1. isolated Mg⁰–Nb⁰ atom pair, lowest electronic state found, relative to the separate atoms: scalar-relativistic MP2 (remark: not checked against measurements) interatomic potential at 1.5 Å 14.04 eV, interatomic potential at 1.6 Å 9.933 eV, interatomic potential at 1.8 Å 4.776 eV, interatomic potential at 2 Å 2.105 eV, interatomic potential at 2.2 Å 0.756 eV, interatomic potential at 2.4 Å 0.092 eV